First-principles data

When aqueous HF + H3O⁺ + InCl2(H2O)-NHIn(OH)2(H2O) (InN cluster model), intermediate of In-N bond cleavage (3 further explicit waters, etchant at 1 mol/L, its parts already together, a path on which the metal first binds the new group; at this point: with the bond whole and a new group other than water on the metal) is calculated with ωB97M-V/SMD//B3LYP-D4, the Wiberg index of the scissile In–N bond to the leaving group is 0.49, the intrinsic atomic orbital partial charge on the central indium atom is 1.35 e, the IAO charge on the leaving N is -1.00 e and the WBI of the newly formed In–F bond is 0.38.
We ran r²SCAN on the (S_O + H_i) complex in low quartz (silica) (net spin 1 μB at charge 0 and 0 μB at charge -1, in a metastable form at charge -1) (remark: one charge is never the lowest (negative U); this method missed its lab check) and found that its (0/1−) CTL above the VBM is 3.96 eV and its (0/1−) CTL below the CBM is 2.65 eV.
We ran r²SCAN on substitutional Sn on the Ga site at a pure-edge threading dislocation (b = a) in hexagonal gallium nitride (P6_3mc, hexagonal) (Burgers vector 1/3⟨11-20⟩, line along [0001], glide plane (1-100), core structure: 8 ring, one defect per 10.4 Å of line) (remark: this method missed its lab check in Si; the clean core has a lower form, which was corrected for) and found that its defect–dislocation binding energy for q = +1, positive for attraction is 1.22 eV.
When one F atom captured by the N monovacancy in tetragonal Ti2CN (I4_1/amd, tetragonal) (F next to 6 Ti, including the vacancy's formation, F taken from F2 gas, removed N referred to the pure element) is calculated with PBEsol on rescaled r2SCAN geometries (remark: not checked against measurements), the solution energy E_sol excluding zero-point energy is -0.79 eV and the heat of solution with the ZPE correction calculated in r2SCAN is -0.78 eV.
When the (Nb_Zr + Y_Zr) complex in m-zirconia (charge +1, spin 1/2, about C1 symmetry, nucleus: Nb with 7 O at 1.89 to 2.28 Å, part of the defect, 3.69 Å from the atom with the most spin) is calculated with HSE06 (remark: not checked against measurements; the sign means little, as η is near 1), the ⁹³Nb quadrupole coupling constant e²Qq/h is -70.6 MHz and the electric field gradient asymmetry parameter is 0.95.
When a surface O atom (bonded to 2 Ga, and to Zr of the adsorbate; 1.6 Å below the adsorbate-free surface's top heavy atom) beside the adsorbed product of the step O-H* + Zr(NMe2)4 → O-Zr(NMe2)3* + HNMe2 on hydroxylated (010) surface of β-Ga2O3 with OH densities of 5.8 nm⁻² (terminal) and 5.8 nm⁻² (bridging) (coverage 0.73 per nm²) is calculated with HSE06 ΔSCF on r2SCAN+rVV10 geometries (remark: its lab check passed, but had no case like this; the product may have lower forms), the binding energy Eb of the oxygen 1s level with respect to the vacuum level of the surface without adsorbates (calibrated to one measured line) is 535.03 eV and the O 1s binding energy shift relative to the substrate peak is -0.72 eV.
When the reaction Ru(PhEt)(chd)* + O* → Ru(chd)* + cyclo[C(CH2CH3)CH(O)CHCHCHCH]* on Ru(10-11) (PhEt: ethylbenzene, chd: 1,3-cyclohexadiene) is calculated with harmonic transition-state theory on r2SCAN+rVV10//rev-vdW-DF2 (remark: the same calculation in rev-vdW-DF2 missed its lab check on barriers; an adsorbate's ring lies on the surface, and has nearly left its metal; a lower path, on which other bonds change too, may exist; only an estimate, as no saddle converged), the log10 of the site-normalized backward rate constant in s⁻¹ at unit coverages, 300 °C is -18.3.
When a Ga atom (neighbours O at 1.82, 1.88, 1.90, 2.02 and 2.16 Å; nearest metal Zn at 2.91 Å) in amorphous In-Ga-Zn-O (In:Ga:Zn = 5:1:6) (defect-free, quenched sample 6) is calculated with HSE06 ΔSCF on r2SCAN geometries (remark: not checked against measurements; a learned potential made the glass), the XPS chemical shift ΔEb of the Ga 2p level relative to its mean in the defect-free film is -0.01 eV.